First-principles data

beta-Si3N4 (space group P63/m), C on N's site next to C on Si's site, charge +2, spin 1/2, on the N site with 3 Si at a mean 1.73 Å, about Cs symmetry, nucleus: Si with 4 N at 1.71 to 1.74 Å, 2.78 Å from the atom with the most spin, mean of 2 alike by HSE06 (remark: the isotropic part lacks core polarization) -> eigenvalue of A(²⁹Si) closest to zero -64.1 MHz, intermediate-magnitude principal value of the ²⁹Si hyperfine tensor -64.4 MHz, ²⁹Si A-tensor eigenvalue of greatest magnitude -79.3 MHz
reaction Zn(Me-amd)(C2H5)* → Zn(Me-amd)* + C2H5* on Ir(111), Me-amd: N,N'-dimethylacetamidinate by harmonic transition-state theory on r2SCAN+rVV10//rev-vdW-DF2 (remark: the same calculation in rev-vdW-DF2 missed its lab check on barriers; an earlier saddle may be higher) -> log10 k_fwd (s⁻¹) at 200 °C 9.9, log10 k_fwd (s⁻¹) at 300 °C 10.4, log10 k_fwd (s⁻¹) at 400 °C 10.6, log10 of the site-normalized backward rate constant in s⁻¹ at unit coverages, 300 °C 6.0, log10 of the reactive sticking coefficient at 300 °C 0.0
clean (0001) facet of Ru, reaction [C2H3O2]* + Ru(dmbd)(CO)3 → [C2H3O2]Ru(dmbd)(CO)2* + CO (Ru(dmbd)(CO)3 = tricarbonyl(2,3-dimethylbutadiene)ruthenium) at a full inhibitor layer of acetic acid (bound by AcOH → C2H3O2* + ½ H2; 7.6 per nm²), less one molecule per cell,, 1.57 nm² cell by optB88-vdW//r2SCAN+rVV10 (remark: not checked against measurements; from a constrained structure, not a true saddle; the true top may be higher) -> transition-state energy relative to the separated reactants 1.90 eV, barrier height measured from the adsorbed state 2.54 eV
rhombohedral Sb2Te3 (space group R-3m), interstitial Cu by HSE06 (remark: a lower state may be missing; this method missed its lab check) -> upper limit of the stable charge-state range 1 e, minimum stable charge state 0.00 e
4H-SiC (space group P63mc), interstitial Pd by HSE06 (remark: a lower state may be missing; a further charge may be stable; this method missed its lab check) -> minimum stable charge state 0.00 e
fluorine incorporated in place of oxygen in an amorphous In-Zn-O network (In-to-Zn ratio of 1 to 1), mean over sites by r2SCAN (remark: a learned potential made the glass; not checked against measurements; some sites trap no further electrons; some of its traps are shallow in r2SCAN, and may ionise in a larger cell) -> trap depth E_c − E_t (-/+) -1.28 eV
an O vacancy with added 2 F near the interface of amorphous Al2O3 on amorphous InGaZnO4, 2.5 Å into the amorphous InGaZnO4 from interface 2 by r2SCAN (remark: one site in one model; a nearby site is lower; a lower state of another sort isn't counted; a lower structure may be missing; not checked against measurements) -> passivation reaction energy at the midgap Fermi level of amorphous InGaZnO4, chemical potential set by F2 molecules (negative if exothermic) -6.42 eV, passivation reaction energy (negative if exothermic) from 2 HF, releasing H2, Fermi level at mid-gap of amorphous InGaZnO4 -0.79 eV
reaction SnH(NH2)2(g) + e⁻ → Sn(NH2)2⁺(g) + H(g) + 2e⁻ by r2SCAN-D4//ωB97X-D3(BJ) (remark: not checked against measurements) -> E_th (thermochemical, 0 K) 9.47 eV
La5RuPb3 (space group #193), r2SCAN structure by r2SCAN with spin–orbit coupling + Boltzmann transport with a constant mean free path (remark: not checked against measurements) -> orbital MR (B ⊥ I, Bλ = 100 T nm, three-axis average) 3.6 %, orbital MR (B ⊥ I, Bλ = 1000 T nm, three-axis average) 110 %, three-axis-averaged longitudinal orbital magnetoresistance at Bλ = 100 T·nm 1.7 %, three-axis-averaged longitudinal orbital magnetoresistance at Bλ = 1000 T·nm 36 %
AlMe3 adsorbed on a free monolayer of MoS2, with one top S in 16 missing, coverage 0.72 per nm², intact by RPBE-D3//r2SCAN+rVV10 (remark: not checked against measurements) -> E(adsorbate/surface) − E(surface) − ½E(Al2Me6) -0.29 eV
a-Al2O3 (7.2 OH/nm²), O atom (in a molecule with no bond to the surface; bonded to Ru; one of 4 alike) of intact adsorbed RuO4, coverage 0.90 per nm² by PBEsol ΔSCF on r2SCAN+rVV10 geometries (remark: not checked against measurements; one small patch, and a learned potential made the glass; the surface is metastable, as it has a lower form; less sure, as electrons probably drifted into a level that the hole pulls down; a charge-transfer final state, so the main line may lie higher) -> O 1s binding energy minus that of O bonded to Ru in gaseous RuO4 -2.66 eV
aqueous cleavage of the Zn-O bond of Zn(OH)(H2O)2-OIn(OH)2(H2O) (a cluster model of an oxide of In, Ga, Zn or Sn, such as IGZO or ITO) by F⁻, 3 further explicit waters, etchant at 1 mol/L, a path on which the metal first binds the new group by r2SCAN-D4/SMD//B3LYP-D4 (remark: this method missed its lab check; the metal has fewer neighbors than in many solids, so may react far more easily than its film; the metal may hold too few waters; ωB97M-V's barriers on metals are below measured ones; forms with a further bridge, which can be much lower, were left out) -> overall free-energy barrier ΔG‡ (25 °C, largest climb from the reactants or any earlier minimum) 38.8 kJ mol⁻¹, log10 of the Eyring rate constant per bond (s⁻¹) at 25 °C and 1 M etchant 6.0
the aqueous cleavage of the Si-C bond of Si(OH)3-CH=CH2 (a cluster model of a low-k film, as made or after a plasma) by water, 3 further explicit waters, in pure water, direct path with no adduct by PBE0-D3(BJ)/SMD//B3LYP-D4 (remark: this method missed its lab check) -> Gibbs free energy of the reactant complex relative to the separated reactants at 25 °C 10.5 kJ mol⁻¹, Gibbs energy of the transition state relative to the separated reactants (Si-O forms, Si-C breaks and 4 H transfers, 25 °C) 159.1 kJ/mol, relative Gibbs energy of the post-reaction complex (25 °C, separated reactants as zero) -73.6 kJ mol⁻¹
SiI4 on clean Mo(110), coverage 0.89 per nm², reacted: split into Si (on Mo) and 4 × I (on Mo), 4 I-Si bonds opened by vdW-DF2 (remark: the same calculation in r2SCAN+rVV10 missed its lab check) -> reactive adsorption energy from the gas (negative if exothermic) -6.82 eV
α-cristobalite SiO2(101) surface with 4.9 single silanol groups per nm², C atom (in C4H10AlO4; bonded to 3 H and O) of the adsorbed product of the step O-AlMe(OiPr)* + O3 → O-Al(OiPr)(OOOMe)* (earlier: AlMe2(OiPr) monomer binds at O-H and loses Me as CH4), coverage 0.61 per nm² by PBEsol ΔSCF on r2SCAN+rVV10 geometries (remark: not checked against measurements; the product may have lower forms) -> C 1s XPS chemical shift vs. gas-phase DMAI (its C bonded to 3 H and Al) 2.93 eV
In-Ga-O in the amorphous phase (In:Ga at. ratio 1:5), In atom (bonded to 6 O; 3.96 Å from the defect) at an O vacancy (charge +2; the missing O was bonded to 2 In and 2 Ga; nearest metals Ga at 2.0 Å, In at 2.4 Å, In at 3.0 Å, Ga at 3.1 Å and In at 3.3 Å) by LAK on r2SCAN geometries (remark: such values missed their lab check, which had only other elements; a learned potential made the glass; includes a lasting rearrangement of the glass) -> ¹¹⁵In NMR quadrupolar coupling parameter C_Q 168 MHz
a-InGaZnO4 at a low density of 4.75 g/cm³, O atom (of those within 4 Å) whose 1s level changes most at an O vacancy (charge +2) by r2SCAN with a full core hole (remark: such values missed their lab check; a learned potential made the glass; some sites include a lasting rearrangement of the glass) -> mean O K-edge absorption onset over 15 sites (cross-section threshold 0.25 Mb, 1 eV broadening, calibrated to the measured ZnO peak) 531.62 eV, lowest O K-edge XAS onset energy among 15 sites (at a cross section of 0.25 Mb, broadened by 1 eV, aligned to the experimental ZnO peak) 529.89 eV, max E_onset of the O K edge (15 sites, σ_abs = 0.25 Mb, broadening 1 eV, aligned to exp. ZnO peak) 532.42 eV, O K-edge NEXAFS onset scatter (1σ, N = 15 sites) 0.72 eV, intensity-weighted mean energy of O K-edge absorption in the 528–548 eV range, averaged over 15 sites, with spectra broadened by 1 eV and calibrated to the measured peak of ZnO 538.48 eV, O K-edge absorption centroid (528–548 eV, 1 eV broadening, calibrated to the measured ZnO peak, minimum over 15 sites) 538.09 eV
a-InGaZnO (In:Ga:Zn = 5:1:6), In atom (bonded to 6 O; to 7 O without the defect; 2.90 Å from the defect) at interstitial H (charge +1; as a hydroxyl; nearest metals Zn at 2.2 Å, Zn at 2.3 Å, Zn at 2.4 Å, In at 2.8 Å and In at 2.9 Å) by HSE06 on r2SCAN geometries (remark: such values missed their lab check, which had only other elements; a learned potential made the glass) -> ¹¹⁵In NMR quadrupolar coupling parameter C_Q -302 MHz
gaseous RuCl2(NH2), name: amidodichlororuthenium by B2GP-PLYP-D3(BJ)//ωB97X-D3(BJ) -> E_el(quartet) − E_el(doublet) 0.18 eV
In-Ga-O in the amorphous phase (In:Ga at. ratio 1:2), Ga atom (bonded to 4 O; 3.32 Å from the defect) at interstitial H (charge +1; as a hydroxyl; nearest metals Ga at 2.4 Å, Ga at 2.4 Å, Ga at 2.7 Å, Ga at 2.8 Å and Ga at 3.0 Å) by LAK on r2SCAN geometries (remark: such values missed their lab check; a learned potential made the glass; includes a lasting rearrangement of the glass) -> ⁷¹Ga quadrupolar coupling constant C_Q -17.3 MHz
non-centrosymmetric orthorhombic HfO2 (Pca2_1) with a cation-site Al fraction of 12.5%, a compensating O-site vacancy fraction of 3.12% and dopant clustering on adjacent sites, stress-free, Hf28Al4O62 cell by HSE06 (remark: not checked against measurements) -> computed energy gap (counting any defect levels) 5.59 eV
freestanding (100)-oriented antipolar Pbca HfO2 thin film with a thickness of 6 cation layers, indexed on a 10.0 × 5.2 × 5.0 Å cell, with 1 HF taken up on each face per 26 Å² cell by r2SCAN+rVV10 (remark: not checked against measurements; sensitive to the arrangement of H; the k-mesh can miss a band edge) -> electron affinity (EA) based on the bulk conduction band edge, averaged over the top and bottom surfaces 3.48 eV
clean NiAl(110), reaction [C6H6N]* + MoCl5 → Cl* + [C6H6N]MoCl4 at a full inhibitor layer of aniline (bound by aniline → C6H6N* + ½ H2; 4.3 per nm²), 0.92 nm² cell, gas at 10 Pa by transition-state theory on r2SCAN+rVV10 (remark: not checked against measurements; other bonds change too; with estimated vibrations) -> E_a,des of the gaseous product at 400 °C (Arrhenius) 1.23 eV, log10 of the attempt frequency for desorption of the volatile product in s⁻¹ at 400 °C 19.0, log10 k in s⁻¹ for the product desorption step at 400 °C 9.8
1T-HfS2, In_Hf by DD-RSH-CAM -> d_NN(In–S) at q = +1 2.42 angstrom, In off-site displacement, q = +1 1.03 angstrom, d_NN(In–S) at q = -1 2.61 angstrom, In off-site displacement, q = -1 0.00 angstrom